Calculated properties

When the gas-phase dissociative electron attachment e⁻ + PdCl2(cod) → PdCl(cod)⁻ (rearranged) + Cl (cod: 1,5-cyclooctadiene) is calculated with ωB97M-V//ωB97X-D3(BJ) (remark: not checked against measurements), the thermochemical threshold at 0 K is 0.94 eV. We ran B2GP-PLYP-D3(BJ)//ωB97X-D3(BJ) on the gas-phase dissociative electron attachment e⁻ + InCl2(hmds) → InCl2⁻ + hmds (hmds: bis(trimethylsilyl)amido) (remark: not checked against measurements) and found that its thermochemical threshold at 0 K is 0.15 eV. We ran PBE0-D3(BJ)//ωB97X-D3(BJ) on the gas-phase dissociative ionization e⁻ + W(CO)5(PMe3) → W(CO)5⁺ + PMe3 + 2 e⁻ (remark: not checked against measurements) and found that its thermochemical threshold at 0 K is 10.73 eV. When the gas-phase ion-pair formation e⁻ + LaCl2(NHtBu) → LaCl(NHtBu)⁺ + Cl⁻ + e⁻ is calculated with CCSD(T)//ωB97X-D3(BJ) (remark: not checked against measurements), the thermochemical threshold at 0 K is 6.86 eV.